Relaxed structures from a DFT study of these cases:
- an O vacancy near the interface of amorphous HfO2 on amorphous InGaZnO4
- an O vacancy with added H near the interface of amorphous HfO2 on amorphous InGaZnO4

They can include metastable forms and reference structures, such as a clean host or a free molecule. Learned potentials proposed many of the starting structures, and made any amorphous part.

A periodic cell (Ga20HHf40In20O159Zn20, charge +3), relaxed in r2SCAN:
260
Lattice="11 0 0 0 11 0 0 0 26.3517" pbc="T T T"
O 8.002 1.075 0.046
O 6.14 8.424 0.114
In 1.77 9.312 0.327
O 5.231 0.126 0.511
O 4.447 5.77 0.464
Ga 0.865 4.333 0.733
O 3.519 8.306 0.704
O 10.352 5.568 0.808
In 9.647 2.103 0.984
Zn 5.251 2.063 1.06
O 0.235 7.938 1.131
O 7.683 9.827 1.52
O 7.212 5.43 1.624
Zn 6.984 7.479 1.612
In 9.725 9.545 1.895
In 4.89 9.62 1.884
O 0.768 10.297 1.897
In 1.916 1.055 1.978
O 0.734 2.833 1.989
O 1.845 5.384 1.984
Zn 7.305 0.638 2.082
Ga 9.017 5.512 2.2
In 3.655 6.634 2.231
O 3.669 2.193 2.252
O 8.794 7.465 2.299
O 6.643 2.451 2.417
Ga 0.688 6.797 2.523
O 9.232 3.671 2.639
O 9.282 0.835 2.681
O 5.383 7.778 2.793
Zn 2.985 3.818 2.949
Zn 6.197 4.268 2.877
O 3.225 10.476 2.886
O 2.024 7.863 3.141
O 5.874 10.896 3.429
O 4.527 4.963 3.496
O 10.457 5.944 3.619
Ga 1.628 9.646 3.619
Zn 4.265 0.978 3.761
In 0.102 3.864 3.799
Zn 8.139 2.515 3.913
O 10.338 9.295 3.958
O 1.198 0.681 4.104
O 7.608 6.014 4.508
In 9.086 7.62 4.511
In 10.163 0.398 4.612
O 1.988 4.062 4.602
In 5.757 7.225 4.77
Ga 6.822 10.415 4.906
O 3.651 6.9 5.023
O 7.262 8.68 5.025
O 6.749 3.295 5.099
O 10.121 2.711 5.192
O 8.144 0.723 5.263
O 3.711 1.803 5.407
O 2.045 9.512 5.47
In 3.611 4.884 5.604
Ga 7.213 4.867 5.891
In 1.98 0.716 6.085
Zn 5.387 2.225 6.101
Ga 2.975 8.103 6.194
O 5.948 0.148 6.385
O 5.595 5.657 6.369
O 9.875 7.584 6.458
O 10.928 10.823 6.506
O 4.708 8.585 6.794
Zn 0.323 8.885 6.754
Ga 10.533 3.172 6.932
Ga 7.683 1.056 7.11
O 10.996 4.874 7.438
O 8.25 4.997 7.404
O 1.758 7.57 7.453
Ga 4.816 10.256 7.546
O 0.916 2.04 7.569
O 3.171 4.579 7.631
Ga 9.673 6.194 7.593
Zn 5.565 7.075 7.725
O 3.093 10.898 7.745
O 6.372 2.298 7.775
O 9.107 2.27 7.761
Zn 1.646 5.744 8.083
O 8.408 10.696 8.123
In 10.342 0.531 8.427
O 7.16 7.39 8.752
In 7.658 3.569 8.914
O 0.488 9.692 8.857
Zn 2.063 2.521 8.975
O 5.673 10.528 9.148
Ga 4.132 4.681 9.289
O 4.475 6.58 9.26
O 10.119 6.837 9.321
In 7.487 9.326 9.336
Ga 2.261 10.178 9.252
Zn 5.475 1.543 9.527
O 3.88 2.822 9.573
Ga 10.77 8.47 10.046
O 3.54 9.068 9.957
O 5.991 4.561 10.116
O 2.348 5.644 10.094
O 1.974 0.658 10.275
O 9.04 4.146 10.334
O 10.088 1.15 10.416
O 7.181 2.092 10.376
Ga 3.084 7.339 10.512
In 6.21 6.69 10.552
O 1.326 3.175 10.725
Ga 9.419 5.879 10.743
O 9.153 9.115 10.656
Ga 4.823 10.04 11.047
O 1.279 8.078 11.055
O 6.334 8.841 11.179
O 4.888 0.868 11.336
In 3.184 2 11.549
In 10.416 3.078 11.488
In 8.354 0.913 11.591
Zn 0.615 0.432 11.655
Ga 1.715 4.793 11.656
O 7.986 6.486 11.723
Zn 6.521 3.359 11.824
O 10.839 5.338 11.772
O 4.437 6.828 11.94
O 3.378 4.035 12.158
In 8.361 8.517 12.581
O 10.983 9.934 12.598
O 4.01 9.594 12.676
Ga 0.836 8.331 12.894
O 10.337 1.604 12.984
Ga 4.338 5.306 12.978
O 7.927 10.531 13.016
O 7.377 2.139 13.091
O 2.148 1.126 13.166
O 1.828 6.529 13.18
Zn 5.266 8.305 13.243
O 10.172 7.493 13.325
O 0.838 3.892 13.421
O 5.995 4.573 13.351
Zn 7.385 5.918 13.744
Hf 10.927 5.684 13.882
O 6.961 7.773 14.009
Zn 2.978 10.475 13.972
Zn 9.98 10.761 13.955
O 9.044 5.02 14.34
Hf 1.007 2.189 14.502
Hf 7.077 0.886 14.62
O 1.661 8.812 14.565
O 3.806 5.314 14.774
Hf 2.686 7.083 15.056
O 4.473 7.943 15.055
O 5.267 1.968 15.289
O 8.666 10.797 15.407
O 0.352 0.362 15.465
O 5.867 10.474 15.466
O 10.332 2.764 15.634
Hf 5.072 3.944 15.592
O 0.925 6.031 15.613
O 2.333 2.861 15.793
O 2.944 10.777 15.869
O 7.874 2.164 16.009
Hf 8.724 3.953 15.974
O 6.763 4.871 16.142
Hf 5.856 8.621 16.322
Hf 9.677 1.044 16.586
Hf 1.233 9.784 16.665
Hf 4.585 0.561 16.772
O 7.649 7.956 16.868
O 2.412 7.791 17.009
O 10.76 8.134 17.146
O 4.397 3.88 17.405
O 0.376 4.262 17.532
O 8.876 5.231 17.515
Hf 0.828 6.419 17.612
Hf 2.269 3.393 17.695
O 5.218 7.235 17.783
O 4.87 9.732 17.769
O 10.534 10.585 17.777
Hf 6.916 6.125 18.004
O 6.015 1.247 18.124
Hf 9.07 8.745 18.143
O 3.515 1.707 18.201
H 9.483 5.583 18.199
O 2.234 10.155 18.318
O 9.492 2.01 18.355
O 2.365 5.346 18.55
O 8.091 10.472 18.608
Hf 3.556 8.325 18.829
O 1.219 2.193 18.967
Hf 5.324 2.968 19.147
O 6.345 4.694 19.125
O 8.244 7.125 19.227
Hf 10.519 3.594 19.294
O 10.734 5.962 19.296
O 1.579 7.808 19.535
Hf 9.89 0.37 19.69
Hf 2.705 0.644 19.766
Hf 6.628 0.322 19.922
O 9.995 9.046 19.959
O 7.024 2.325 20.25
O 8.924 4.498 20.278
O 3.88 6.84 20.286
O 4.729 1.205 20.432
O 3.54 9.718 20.403
Hf 1.744 5.921 20.453
O 0.772 0.005 20.588
O 10.085 2.108 20.782
O 4.359 3.786 20.767
O 0.808 4.103 20.831
Hf 9.377 6.411 20.879
O 8.379 0.159 21.04
Hf 0.697 9.024 21.086
O 6.206 9.835 21.407
O 2.491 1.858 21.462
Hf 7.763 3.556 21.69
O 0.246 6.968 21.704
Hf 4.612 5.62 21.794
O 8.175 7.708 21.879
Hf 0.653 2.288 21.975
O 6.599 5.217 22.048
O 2.553 5.807 22.257
Hf 4.329 9.288 22.286
Hf 4.306 2.285 22.368
Hf 8.088 9.651 22.396
O 2.233 8.665 22.459
O 10.249 9.467 22.605
O 8.976 5.364 22.699
O 4.223 0.196 22.868
O 6.345 2.451 22.883
O 5.149 7.396 22.87
O 8.947 2.775 23.178
O 4.242 4.207 23.283
O 0.727 0.797 23.496
Hf 7.306 6.668 23.478
Hf 1.608 7.029 23.546
O 0.593 3.409 23.613
O 8.626 0.032 24.01
O 7.276 8.714 24.064
O 3.348 2.043 24.331
Hf 9.787 4.364 24.331
Hf 10.524 10.403 24.425
Hf 7.53 1.908 24.491
O 0.141 6.027 24.55
O 4.048 9.251 24.51
O 6.215 0.318 24.611
O 5.915 5.886 24.82
O 3.017 6.399 24.771
O 0.726 8.63 24.913
Hf 4.215 0.226 24.955
Hf 1.303 2.016 25.076
O 8.581 6.336 25.081
Hf 4.011 4.382 25.268
O 8.208 3.64 25.417
Hf 4.662 7.456 25.391
Hf 10.193 7.247 25.849
Hf 7.366 10.011 25.789
O 5.525 3.172 25.866
O 10.748 3.276 25.938
O 9.362 9.209 25.884
O 10.893 0.734 25.962
O 2.288 3.682 26.062
O 2.462 0.362 26.176
Zn 6.836 4.769 26.2

A periodic cell (Ga20HHf40In20O159Zn20, charge +3), relaxed in r2SCAN:
260
Lattice="11 0 0 0 11 0 0 0 26.3517" pbc="T T T"
O 8.004 1.09 0.057
O 6.141 8.441 0.129
In 1.773 9.324 0.325
O 5.229 0.141 0.52
O 4.455 5.779 0.479
Ga 0.87 4.348 0.723
O 3.52 8.316 0.715
O 10.358 5.581 0.814
In 9.658 2.12 0.979
Zn 5.257 2.076 1.064
O 0.244 7.951 1.135
O 7.684 9.843 1.533
O 7.216 5.448 1.632
Zn 6.989 7.496 1.623
In 4.894 9.634 1.894
In 9.73 9.565 1.897
O 0.771 10.312 1.896
In 1.919 1.071 1.962
O 0.731 2.847 1.979
O 1.85 5.396 1.982
Zn 7.312 0.656 2.093
O 3.669 2.211 2.249
Ga 9.023 5.525 2.202
In 3.656 6.65 2.24
O 8.801 7.48 2.302
O 6.637 2.465 2.434
Ga 0.692 6.807 2.526
O 9.232 3.683 2.638
O 9.289 0.851 2.682
O 5.386 7.792 2.802
Zn 2.985 3.834 2.944
Zn 6.198 4.286 2.875
O 3.226 10.495 2.886
O 2.024 7.875 3.152
O 5.875 10.912 3.439
O 4.53 4.975 3.504
O 10.46 5.954 3.623
Ga 1.63 9.664 3.618
Zn 4.266 1 3.761
In 0.104 3.873 3.795
Zn 8.142 2.536 3.923
O 10.344 9.312 3.961
O 1.199 0.705 4.102
O 7.611 6.027 4.514
In 9.091 7.636 4.511
In 10.166 0.413 4.614
O 1.988 4.075 4.598
In 5.763 7.239 4.776
Ga 6.824 10.429 4.914
O 3.656 6.917 5.03
O 7.267 8.694 5.03
O 6.758 3.302 5.122
O 10.113 2.73 5.191
O 8.149 0.732 5.273
O 3.719 1.825 5.41
O 2.052 9.536 5.469
In 3.614 4.896 5.598
Ga 7.216 4.883 5.9
In 1.984 0.737 6.082
Zn 5.393 2.237 6.115
Ga 2.979 8.126 6.194
O 5.955 0.162 6.399
O 5.597 5.673 6.378
O 9.878 7.604 6.456
O 10.931 10.841 6.511
O 4.711 8.609 6.799
Zn 0.326 8.905 6.754
Ga 10.525 3.193 6.93
Ga 7.686 1.065 7.121
O 10.997 4.894 7.433
O 8.256 5.014 7.411
O 1.759 7.596 7.45
O 0.914 2.063 7.563
O 3.165 4.588 7.622
Ga 9.675 6.215 7.59
Ga 4.821 10.275 7.561
Zn 5.577 7.102 7.724
O 3.099 10.925 7.747
O 6.374 2.302 7.797
O 9.105 2.289 7.768
Zn 1.645 5.769 8.073
O 8.412 10.713 8.146
In 10.347 0.555 8.431
O 7.163 7.413 8.762
Zn 2.064 2.586 8.95
In 7.654 3.589 8.925
O 0.487 9.718 8.872
O 4.464 6.618 9.248
O 5.679 10.547 9.165
Ga 4.151 4.709 9.26
O 10.11 6.862 9.316
Ga 2.259 10.214 9.252
In 7.496 9.342 9.362
Zn 5.475 1.57 9.54
O 3.875 2.854 9.573
O 3.531 9.103 9.961
O 5.989 4.595 10.052
O 2.339 5.674 10.068
Ga 10.772 8.489 10.057
O 1.972 0.697 10.271
O 9.042 4.163 10.346
O 10.079 1.168 10.421
O 7.176 2.125 10.421
Ga 3.078 7.365 10.491
In 6.199 6.701 10.551
O 1.297 3.217 10.698
Ga 9.401 5.903 10.731
O 9.156 9.117 10.691
Ga 4.824 10.067 11.047
O 1.276 8.074 11.057
O 6.32 8.846 11.193
O 4.876 0.899 11.343
In 3.17 2.041 11.536
In 10.411 3.094 11.505
Zn 0.623 0.464 11.646
In 8.366 0.924 11.618
Ga 1.687 4.838 11.618
O 7.977 6.504 11.734
O 10.829 5.405 11.772
Zn 6.527 3.329 11.865
O 4.417 6.843 11.93
O 3.324 4.068 12.159
In 8.334 8.505 12.612
O 0.047 9.945 12.586
O 4.006 9.623 12.674
Ga 0.85 8.326 12.907
O 10.357 1.594 12.984
Ga 4.314 5.32 12.969
O 7.892 10.514 13
O 2.159 1.185 13.183
O 7.417 2.134 13.153
O 1.802 6.56 13.199
Zn 5.229 8.305 13.24
O 5.966 4.566 13.279
O 0.791 3.9 13.405
O 10.161 7.554 13.43
Zn 7.333 5.893 13.765
Hf 10.874 5.683 13.881
Zn 2.995 10.539 13.949
Zn 10.045 10.753 13.938
O 6.914 7.755 14.048
O 9.012 5.068 14.355
Hf 1.022 2.244 14.534
Hf 7.103 0.804 14.629
O 1.652 8.827 14.604
O 3.781 5.312 14.761
O 4.432 7.939 15.043
Hf 2.659 7.07 15.074
O 5.279 1.897 15.325
O 8.748 10.719 15.366
O 0.421 0.391 15.475
O 5.933 10.39 15.513
O 10.323 2.751 15.639
Hf 4.938 3.86 15.616
O 0.86 6.034 15.609
O 2.402 2.922 15.797
Hf 8.6 3.876 15.935
O 2.99 10.804 15.853
O 7.888 2.011 16.056
O 6.674 4.78 16.062
H 10.268 7.835 16.054
Hf 5.904 8.474 16.294
Hf 9.712 1.003 16.566
Hf 1.345 9.838 16.621
Hf 4.67 0.462 16.825
O 7.739 7.846 16.826
O 10.628 8.06 16.927
O 2.359 7.773 17.022
O 4.396 3.847 17.462
O 0.448 4.233 17.533
O 8.848 4.791 17.608
Hf 0.826 6.277 17.641
O 5.303 7.111 17.726
O 4.905 9.609 17.75
Hf 2.286 3.332 17.752
O 10.538 10.492 17.772
Hf 7.048 5.96 17.986
O 6.039 1.193 18.177
O 3.557 1.653 18.21
Hf 8.987 8.729 18.207
O 9.489 1.938 18.337
O 2.297 10.145 18.3
O 2.39 5.338 18.546
O 8.054 10.408 18.648
Hf 3.583 8.264 18.823
O 1.216 2.084 18.928
Hf 5.329 2.941 19.182
Hf 10.329 3.679 19.182
O 6.326 4.669 19.18
O 8.205 7.098 19.234
O 10.762 5.995 19.317
O 1.597 7.805 19.538
Hf 9.931 0.394 19.674
Hf 2.707 0.625 19.769
Hf 6.647 0.322 19.983
O 10.016 8.885 19.955
O 7.044 2.319 20.28
O 8.888 4.557 20.327
O 3.891 6.808 20.277
O 3.575 9.683 20.392
O 4.738 1.2 20.467
Hf 1.732 5.908 20.463
O 0.764 10.963 20.567
O 10.051 2.155 20.728
O 0.773 4.101 20.713
O 4.34 3.772 20.778
Hf 9.383 6.462 20.864
O 8.437 0.131 21.035
Hf 0.709 8.993 21.095
O 2.47 1.86 21.454
O 6.222 9.862 21.457
Hf 7.752 3.573 21.716
O 0.266 6.957 21.735
Hf 4.612 5.615 21.799
Hf 0.63 2.363 21.91
O 8.161 7.727 21.884
O 6.588 5.218 22.085
O 2.55 5.792 22.264
Hf 4.331 9.287 22.294
Hf 4.288 2.281 22.379
Hf 8.099 9.661 22.426
O 2.244 8.662 22.464
O 10.253 9.463 22.607
O 8.977 5.401 22.716
O 4.205 0.195 22.878
O 6.333 2.453 22.897
O 5.147 7.401 22.864
O 8.938 2.793 23.189
O 4.24 4.208 23.294
O 0.693 0.84 23.462
Hf 7.312 6.677 23.486
O 0.585 3.451 23.572
Hf 1.615 7.027 23.557
O 8.631 0.046 24.022
O 7.284 8.717 24.088
O 3.343 2.045 24.333
Hf 9.781 4.393 24.334
Hf 10.536 10.427 24.415
Hf 7.52 1.927 24.507
O 4.05 9.253 24.523
O 6.216 0.324 24.621
O 0.149 6.041 24.57
O 5.917 5.901 24.831
O 3.029 6.401 24.778
O 0.732 8.645 24.912
Hf 4.214 0.23 24.963
Hf 1.295 2.039 25.037
O 8.584 6.348 25.099
Hf 4.02 4.395 25.275
O 8.21 3.656 25.429
Hf 4.666 7.467 25.408
Hf 7.372 10.024 25.802
O 5.537 3.177 25.864
O 10.755 3.294 25.92
Hf 10.196 7.268 25.858
O 9.372 9.232 25.896
O 10.904 0.756 25.95
O 2.288 3.698 26.047
O 2.459 0.369 26.171
Zn 6.843 4.788 26.208

A periodic cell (Ga20Hf40In20O159Zn20, charge +2), relaxed in HSE06:
259
Lattice="11 0 0 0 11 0 0 0 26.3517" pbc="T T T"
O 8.025 1.109 0.041
O 6.138 8.475 0.124
In 1.754 9.345 0.323
O 5.21 0.173 0.54
O 4.42 5.842 0.472
Ga 0.85 4.341 0.725
O 3.503 8.358 0.709
O 10.371 5.604 0.828
In 9.677 2.091 0.984
Zn 5.216 2.096 1.085
O 0.215 7.973 1.132
O 7.729 9.858 1.501
O 7.217 5.446 1.605
Zn 6.972 7.484 1.601
In 9.731 9.531 1.904
In 4.882 9.647 1.877
O 0.757 10.317 1.905
In 1.91 1.067 1.974
O 0.729 2.845 1.988
O 1.843 5.4 1.97
Zn 7.3 0.662 2.058
Ga 9.016 5.529 2.198
In 3.635 6.679 2.228
O 3.636 2.209 2.282
O 8.777 7.472 2.317
O 6.613 2.468 2.447
Ga 0.671 6.8 2.497
O 9.236 3.7 2.637
O 9.26 0.903 2.714
Zn 6.186 4.301 2.849
O 5.371 7.805 2.783
Zn 2.974 3.857 2.941
O 3.22 10.49 2.88
O 2 7.873 3.127
O 5.88 10.897 3.429
O 4.52 5 3.489
O 10.459 5.957 3.617
Ga 1.639 9.663 3.612
Zn 4.261 0.983 3.767
In 0.095 3.882 3.799
Zn 8.136 2.526 3.898
O 10.291 9.314 3.96
O 1.19 0.677 4.112
O 7.602 6.016 4.506
In 9.068 7.628 4.514
In 10.16 0.405 4.618
O 1.982 4.101 4.595
In 5.759 7.226 4.743
Ga 6.821 10.42 4.91
O 3.658 6.948 5.013
O 7.242 8.679 5.019
O 6.768 3.288 5.136
O 10.145 2.721 5.194
O 8.152 0.702 5.286
O 3.717 1.768 5.433
O 2.038 9.523 5.458
In 3.589 4.947 5.585
Ga 7.205 4.878 5.896
In 1.973 0.711 6.09
Zn 5.396 2.22 6.119
Ga 2.976 8.133 6.198
O 5.593 5.693 6.342
O 5.954 0.145 6.394
O 9.865 7.569 6.447
O 10.923 10.823 6.514
Zn 0.311 8.88 6.748
O 4.691 8.608 6.815
Ga 10.538 3.164 6.939
Ga 7.69 1.048 7.122
O 10.995 4.869 7.434
O 8.243 4.999 7.406
O 1.746 7.569 7.421
O 0.919 2.033 7.572
O 3.196 4.628 7.601
Ga 9.674 6.184 7.59
Ga 4.816 10.273 7.561
Zn 5.555 7.093 7.724
O 3.082 10.886 7.747
O 6.389 2.28 7.801
O 9.112 2.266 7.763
Zn 1.646 5.749 8.089
O 8.405 10.696 8.148
In 10.332 0.524 8.434
O 7.14 7.421 8.754
In 7.656 3.569 8.929
O 0.488 9.698 8.875
Zn 2.048 2.486 9.009
O 5.672 10.539 9.158
Ga 4.141 4.692 9.264
O 4.462 6.604 9.263
O 10.117 6.832 9.313
Ga 2.258 10.189 9.265
In 7.483 9.335 9.362
Zn 5.482 1.561 9.553
O 3.869 2.843 9.567
O 5.99 4.587 10.027
O 3.523 9.091 9.996
O 2.35 5.647 10.093
Ga 10.772 8.463 10.05
O 1.974 0.679 10.272
O 9.069 4.142 10.309
O 10.082 1.157 10.41
O 7.19 2.118 10.433
In 6.205 6.692 10.54
Ga 3.093 7.34 10.513
O 1.329 3.192 10.742
Ga 9.419 5.874 10.736
O 9.154 9.087 10.658
O 1.279 8.055 11.045
Ga 4.827 10.05 11.066
O 6.326 8.844 11.169
O 4.858 0.885 11.332
In 10.431 3.093 11.486
In 3.172 2.024 11.56
Zn 0.615 0.457 11.662
In 8.393 0.946 11.651
Ga 1.713 4.825 11.672
O 7.979 6.482 11.693
O 10.826 5.333 11.778
Zn 6.523 3.316 11.873
O 4.436 6.83 11.936
O 3.363 4.041 12.168
In 8.355 8.495 12.576
O 0.032 9.927 12.582
O 4.053 9.63 12.71
Ga 0.846 8.307 12.885
O 10.318 1.605 12.958
Ga 4.338 5.307 12.972
O 7.938 10.504 12.996
O 2.136 1.151 13.171
O 7.375 2.1 13.154
O 1.826 6.504 13.166
O 5.993 4.572 13.282
O 10.177 7.499 13.308
Zn 5.259 8.303 13.275
O 0.81 3.89 13.432
Zn 7.374 5.894 13.761
Hf 10.899 5.681 13.897
O 6.966 7.752 13.991
Zn 2.959 10.49 13.977
Zn 10.037 10.721 13.959
O 9.039 5.059 14.375
Hf 1.007 2.213 14.538
O 1.681 8.788 14.549
Hf 7.09 0.795 14.646
O 3.806 5.295 14.758
Hf 2.684 7.064 15.065
O 4.489 7.891 15.077
O 5.261 1.905 15.328
O 8.714 10.729 15.384
O 0.384 0.351 15.463
O 5.9 10.401 15.528
O 10.32 2.734 15.635
Hf 4.987 3.876 15.62
O 0.918 6.039 15.6
O 2.365 2.881 15.801
O 2.96 10.745 15.88
O 7.877 2.042 16.037
Hf 8.627 3.892 15.965
O 6.703 4.805 16.077
Hf 5.892 8.509 16.369
Hf 9.689 1.012 16.569
Hf 1.253 9.758 16.686
Hf 4.606 0.48 16.805
O 7.717 7.868 16.857
O 2.416 7.762 17.018
O 10.782 8.124 17.142
O 4.387 3.857 17.444
O 0.429 4.269 17.519
O 8.848 4.819 17.63
Hf 0.793 6.378 17.619
Hf 2.264 3.377 17.734
O 5.314 7.151 17.797
O 4.889 9.649 17.792
O 10.546 10.558 17.778
Hf 7.081 5.988 18.011
Hf 9.095 8.719 18.144
O 6.013 1.207 18.16
O 3.531 1.675 18.204
O 9.495 1.966 18.329
O 2.253 10.142 18.327
O 2.372 5.352 18.553
O 8.102 10.433 18.628
Hf 3.585 8.27 18.838
O 1.221 2.163 18.96
Hf 5.319 2.943 19.169
Hf 10.362 3.684 19.18
O 6.33 4.667 19.161
O 8.288 7.107 19.222
O 10.796 5.981 19.349
O 1.611 7.812 19.559
Hf 9.901 0.386 19.672
Hf 2.695 0.645 19.763
Hf 6.642 0.309 19.936
O 10.018 9.002 19.968
O 7.022 2.312 20.269
O 8.898 4.551 20.333
O 3.895 6.818 20.294
Hf 1.729 5.902 20.442
O 3.551 9.699 20.408
O 4.727 1.204 20.452
O 0.763 0.009 20.587
O 10.05 2.149 20.716
O 4.363 3.777 20.791
O 0.758 4.107 20.764
Hf 9.403 6.444 20.863
O 8.401 0.15 21.037
Hf 0.726 9.02 21.064
O 6.219 9.846 21.421
O 2.479 1.865 21.464
Hf 7.736 3.572 21.688
O 0.268 6.992 21.734
Hf 4.603 5.62 21.807
Hf 0.625 2.345 21.892
O 8.166 7.715 21.874
O 6.582 5.224 22.085
O 2.543 5.798 22.258
Hf 4.337 9.302 22.287
Hf 4.293 2.283 22.373
Hf 8.108 9.649 22.387
O 2.242 8.683 22.475
O 10.254 9.469 22.609
O 8.967 5.405 22.718
O 4.24 0.207 22.885
O 6.342 2.456 22.904
O 5.149 7.413 22.861
O 8.951 2.788 23.142
O 4.233 4.206 23.303
O 0.697 0.833 23.469
Hf 7.306 6.682 23.475
Hf 1.607 7.042 23.524
O 0.569 3.423 23.578
O 8.634 0.04 24.006
O 7.29 8.729 24.064
O 3.328 2.032 24.334
Hf 9.783 4.382 24.3
Hf 10.544 10.418 24.398
Hf 7.565 1.9 24.458
O 4.056 9.275 24.516
O 6.224 0.339 24.645
O 0.147 6.041 24.554
O 5.908 5.933 24.836
O 3.027 6.433 24.76
O 0.736 8.649 24.918
Hf 4.219 0.243 24.967
Hf 1.289 2.041 25.031
O 8.585 6.361 25.094
O 8.179 3.659 25.349
Hf 3.983 4.445 25.273
Hf 4.657 7.494 25.404
Hf 10.198 7.265 25.835
Hf 7.399 10.023 25.777
O 10.905 0.755 25.947
O 5.457 3.258 25.942
O 10.725 3.297 25.933
O 9.379 9.223 25.861
O 2.262 3.713 26.036
O 2.455 0.369 26.185
Zn 6.835 4.776 26.177
